formula, space group, system, method, remark, result
amorphous InGaZnO4 (cooled at 3 K/ps), -, "O atom (bonded to 1 In, 1 Ga and 1 Zn; 3.91 Å from the defect) at interstitial H (charge -1; as a hydroxyl; nearest metals Ga at 2.3 Å, Zn at 2.5 Å, Zn at 2.6 Å, In at 3.0 Å and Zn at 3.1 Å)", HSE06 on r²SCAN geometries, "such values missed their lab check; a learned potential made the glass; it may ionize in a larger cell; metals trap two of the electrons, and in HSE06 such forms are almost never as stable as charge +1", oxygen-17 quadrupolar coupling C_Q 5.80 MHz
NF₃ adsorbed on the hydroxylated monoclinic HfO₂ (1̄11) surface (2.3 terminal OH/nm² and 2.3 bridging OH/nm²), -, "adsorbed as the whole molecule, 0.76 per square nanometre", rev-vdW-DF2//r²SCAN+rVV10, "not checked against measurements; at best metastable, as a reacted form is lower in r2SCAN+rVV10", adsorption energy E_ads (negative = exothermic) -0.32 eV
wurtzite Al₀.₇₅Sc₀.₂₅N containing 8.33 at.% lanthanum relative to total cations, -, "(0001) film, +1% biaxial strain, one Al₃₂Sc₁₂La₄N₄₈ SQS, lowest-barrier unconstrained switching path found, 48 f.u.", r²SCAN+rVV10, not checked against measurements, barrier height for polarization switching 56.2 meV per formula unit
gaseous PbOF2, -, name: difluorooxolead, ωB97X-D3(BJ), -, ZPVE 0.141 eV
MoF₄(ads) → MoF₃(ads) + F(ads) on hexagonal MoSi₂(101̄1) (Si termination), -, -, r²SCAN+rVV10//rev-vdW-DF2, this method puts whole depositions too far uphill; the surface itself rearranges; a bond is so stretched that an adsorbate may be little more than its pieces, reaction energy with each species adsorbed separately -1.18 eV
Al_4 cluster adsorbed on the α-cristobalite SiO₂(101) surface at a coverage of 4.9 single silanols/nm², -, "most stable configuration found, no reaction with the surface", HSE06+D3(BJ)//r²SCAN+rVV10, the same calculation in r2SCAN+rVV10 missed its lab check; rests on an intact structure that is metastable against reacting with the surface, Eb = [n E_adatom/slab − E_cluster/slab − (n − 1) E_slab]/n 1.05 eV; mean adsorption energy per atom relative to free atoms (positive = exothermic) 1.88 eV; energy cost of dividing into two surface-bound clusters with 2 and 2 atoms 2.20 eV
LaAg2In, Fm-3m, r2SCAN structure, LAK + Boltzmann transport with a constant mean free path, the same calculation in r2SCAN missed its lab check; the lattice has imaginary phonons at 295 K in one or more functionals, low-field ordinary Hall constant at 295 K (positive if hole-like) 2.51 ×10⁻¹⁰ m³/C
the reaction SiHF3* → SiF3* + H* on Ir(211), -, -, rev-vdW-DF2, it probably has a faster way to split; DFT didn't follow the whole path, "r(Si···H) of the scissile bond in the transition structure 1.48 angstrom; abs(ν_imag) at the TS, rigid slab 115 cm⁻¹; net atomic Bader charges summed over the adsorbate in the transition state -0.18 e; ZPVE correction to the forward barrier height -0.03 eV"
gaseous Ir(NO), -, name: nitrosyliridium, ωB97M-V//ωB97X-D3(BJ), -, proportion of Ir 5d character in the vertically ionised molecular orbital 100 %; hole-orbital RMS radius (vertical ionisation) 1.1 angstrom
B3 AlP, -, "Ti interstitial (Tiᵢ), Δμi = 0 for all elements, relative to the elemental phases", r²SCAN with HSE06 band edges, a lower state may be missing; not checked against measurements, energy of defect formation with the Fermi level at the gap centre 1.11 eV; stable charge state q at midgap EF 1 e
CCN adsorbed on Si-terminated tetragonal WSi2(112), -, -, rev-vdW-DF2, -, closest C(ads)–Si(surf) contact 1.89 angstrom; closest C(ads)–W(surf) contact 2.30 angstrom; closest N(ads)–Si(surf) contact 1.81 angstrom; C–C bond distance in the adsorbate 1.39 angstrom; carbon–nitrogen bond length in the adsorbate 1.27 angstrom
shorted metal-ferroelectric-metal structure of Pca2_1 Hf₀.₅Zr₀.₅O₂(111) with Ru(0001) as top and bottom electrodes, -, "8-cation-layer ordered-alloy film, hcp Ru coherently strained to it, single domain, atomically abrupt interfaces, cubic fluorite as the polarization reference", RPBE on r²SCAN+rVV10 geometries, the same calculation in r2SCAN+rVV10 missed its lab check; includes any change in the interface's bonding, switching-induced shift of the electron injection barrier (P away from minus toward the electrode) -0.20 eV
otherwise H-covered Si(111), -, "reaction CH3* + H* → CH4(g) (recombinative desorption) at two neighbouring top atoms (Si-CH3 and Si-H), 1.15 nm² cell", rev-vdW-DF2//r²SCAN+rVV10, "not checked against measurements; a state with two lone dangling bonds may have a lower, spin-polarized form", "ΔE_rxn (to separated products) 2.14 eV; reaction energy (to the adsorbed products, before desorption) 2.03 eV; desorption energy of the gas-phase product 0.11 eV"
amorphous In-Ga-Zn oxide (In:Ga:Zn = 3:1:2), -, "O atom (bonded to 1 In, 1 Ga and 1 Zn at 1.83 to 2.13 Å), defect-free, quenched sample 3", DFT-r2SCAN, such values missed their lab check; a learned potential made the glass, oxygen-17 quadrupolar coupling C_Q -5.17 MHz; electric field gradient asymmetry parameter 0.77
bare Mo(110) surface, -, "reaction Ru(EtCp)2 → C14H17Ru* + H* (by C-H scission; Ru(EtCp)2 = bis(ethylcyclopentadienyl)ruthenium) at a full inhibitor layer of ethanol (bound by EtOH → C2H5O* + ½ H2; 5.9 per nm²), in-plane cell area 1.54 nm²", rev-vdW-DF2//r²SCAN+rVV10, not checked against measurements; an unconfirmed saddle, "transition-state energy relative to the separated reactants 0.87 eV; ΔE‡ (from the adsorbed state) 1.46 eV; ΔE‡ shift of the TS level by the inhibitor (inhibited − uninhibited, best site on each) 3.57 eV"
NiAs-type NiSb, -, -, DFT-PBEsol, not checked against measurements, "Sharvin conductance per unit area through the (0001) plane 0.810 ×10¹⁵ S/m²; Sharvin conductance per unit area through the (101̄0) plane 0.800 ×10¹⁵ S/m²; Sharvin conductance per unit area through the (112̄0) plane 0.805 ×10¹⁵ S/m²; Sharvin conductance per unit area through the (101̄1) plane 0.776 ×10¹⁵ S/m²; mean ballistic G/A, averaged over all planes 0.782 ×10¹⁵ S/m²"